Simulation summary

| formula | symmetry | case | theory | result |
|---|---|---|---|---|
| Cu3Au-type PdCu3 | - | substitutional Bi on the Pd site (BiPd), 1/8 substitution | GGA-PBEsol | energy of substitution 1.29 eV |
| MgZrIrIn(110) surface | F-43m | 9.3 Å thick film | MACE-MPA-0 (machine-learned potential) | surface energy σ 1.13 J m-2 |